Calculated properties

Compound, Space group, Functional, V/N [Å³ per atom]
Pd4GeSi3, Pm, GGA-PBE, 16
Ti-W compound TiW, "Pm-3m, cubic", r²SCAN, 16